- Cl2FPb (space group #139): rev-vdW-DF2 (remark: doubtful: it includes the strain energy of another functional's geometry) formation energy -1.29 eV/atom
- K2SeI4 (space group I4/mmm): DFT-LDA formation energy -1.13 eV/atom
- TaCuGa2 (space group P4/mmm): DFT-LDA formation energy -0.22 eV/atom
- Mg2ZrTi (space group P4mm): r²SCAN formation energy 0.02 eV/atom
- ordered Hf1.5Zr0.5NiGa3 (space group #160): SevenNet-0 (machine-learned potential) formation energy -0.53 eV/atom
- AgGe2Mg4Pt (space group #187): optB86b-vdW (remark: doubtful: it includes the strain energy of another functional's geometry) formation energy -0.28 eV/atom
- CdAu2Sn (space group Fm-3m): vdW-DF-cx formation energy -0.10 eV/atom
- NbCo2Zn (space group Fm-3m): r²SCAN formation energy -0.15 eV/atom
- idealized high-cristobalite GaO4P: RPA@r2SCAN formation energy -2.22 eV/atom [observed: GaO4P (trigonal, P3121): formation enthalpy = -1413 kJ/mol]
- Mg2S2SeTe3Zn4 (space group #5): optB88-vdW (remark: doubtful: it includes the strain energy of another functional's geometry) formation energy -0.83 eV/atom
- ordered GaP0.6Sb0.4 (space group #160): GGA-PBEsol formation energy -0.21 eV/atom
- AuCuInPd (space group #47): TPSS formation energy -0.27 eV/atom
- Ag2PSe4 (space group #121): r²SCAN formation energy -0.09 eV/atom
- Ga6Sr (space group #123): PET-MAD-S 1.6 (machine-learned potential) formation energy -0.32 eV/atom
- Ag2Cu2In (space group #8): r2SCAN+D4 formation energy 0.05 eV/atom
- BaGeS2 (space group #6): WC formation energy -1.25 eV/atom